Calculated properties

compound & theory & remark & result \\
\hline
the reaction CHCHCCHO* → CHCHCCO* + H* on Ru(10-15) & harmonic transition-state theory on rev-vdW-DF2 & this method missed its lab check on barriers & log10 kf(200 °C) in s⁻¹ 7.3; log10 kf(300 °C) in s⁻¹ 8.3; log10 kf(400 °C) in s⁻¹ 9.1; log10 of the reverse reaction rate per site in s⁻¹ at unit coverages and 300 °C 6.1 \\
step in which adsorbed CH3CCH and adsorbed O react to give adsorbed CH2CCH and adsorbed OH on Mo(110) & harmonic transition-state theory on RPBE//rev-vdW-DF2 & - & base-10 logarithm of the per-site forward rate constant in s⁻¹ at 200 °C and unit coverages -5.4; base-10 logarithm of the per-site forward rate constant in s⁻¹ at 300 °C and unit coverages -2.3; base-10 logarithm of the per-site forward rate constant in s⁻¹ at 400 °C and unit coverages 0.0; log10 of the reverse reaction rate per site in s⁻¹ at unit coverages and 300 °C 9.2 \\